| Crystal | System | Method | Remark | Result |
|---|---|---|---|---|
| Ge dangling bond back-bonded to three O atoms near the GeO2/Ge(001) interface | 3.7 Å into the amorphous GeO2 from interface 2, total charge 0, reaction: Ge-H + H2O → Ge-OH + H2 | r2SCAN + harmonic transition-state theory | one path at one site in one model; only H's modes are counted; no tunnelling; not checked against measurements | kinetic isotope effect on the forward rate, hydrogen over deuterium (at 125 °C) 4.7; kinetic isotope effect on the forward rate, hydrogen over deuterium (at 400 °C) 2.7 |
| regular Si-O bond near the interface of SiO2 on the polar faces of 4H-SiC | 0.1 Å into the amorphous SiO2 from interface 1, the Si face, (0001), of 4H-SiC against SiO2, total charge 0, reaction: Si-O + H2 → Si-H + H-O | r2SCAN + harmonic transition-state theory | one path at one site in one model; the reactants have a lower arrangement; only H's modes are counted; no tunnelling; not checked against measurements | kinetic isotope effect on the forward rate, hydrogen over deuterium (at 125 °C) 2.3; kinetic isotope effect on the forward rate, hydrogen over deuterium (at 400 °C) 2.1 |
| SiO2 on Si(001), model 2 | Si dangling bond (backed by three Si, a centre of the Pb family) near the interface, 1.2 Å into the Si from interface 2, total charge 0, reaction: Si-H + H2O → Si-OH + H2 | r2SCAN + harmonic transition-state theory | one path at one site in one model; a route with other bond changes is lower; only H's modes are counted; no tunnelling; not checked against measurements | kinetic isotope effect on the forward rate, hydrogen over deuterium (at 125 °C) 4.3; kinetic isotope effect on the forward rate, hydrogen over deuterium (at 400 °C) 2.6; kinetic isotope effect on the reverse rate, hydrogen over deuterium (at 125 °C) 2.2; kinetic isotope effect on the reverse rate, hydrogen over deuterium (at 400 °C) 2.1 |
| near-interface oxygen vacancy in a-SiO2/a-InGaZnO4, structural model 2 | 1.8 Å into the amorphous SiO2 from interface 1, total charge +1, reaction: among the atoms of Si-H-Si, a step that breaks In-O, In-O, Zn-O, O-Si and Si-H and forms In-O, In-O, Si-Si and O-H | r2SCAN + harmonic transition-state theory | one path at one site in one model; a more direct path may be much lower; more than one step, with one saddle converged; only H's modes are counted; no tunnelling; not checked against measurements | kinetic isotope effect on the forward rate, hydrogen over deuterium (at 125 °C) 2.3; kinetic isotope effect on the forward rate, hydrogen over deuterium (at 400 °C) 1.8 |
| a regular Si-Si bond near the interface of SiO2 on Si0.75Ge0.25(001) strained to Si | 1.6 Å into the Si0.75Ge0.25 from interface 1, total charge 0, reaction: among the atoms of Si-Si + H2O, a step that breaks Si-Si and O-H and forms Si-O, Si-H and Si-O | r2SCAN + harmonic transition-state theory | one path at one site in one model; a more direct path may be much lower; only H's modes are counted, with one too many at the saddle; no tunnelling; not checked against measurements | kinetic isotope effect on the forward rate, hydrogen over deuterium (at 125 °C) 2.3; kinetic isotope effect on the forward rate, hydrogen over deuterium (at 400 °C) 1.6; kinetic isotope effect on the reverse rate, hydrogen over deuterium (at 125 °C) 0.8; kinetic isotope effect on the reverse rate, hydrogen over deuterium (at 400 °C) 0.9 |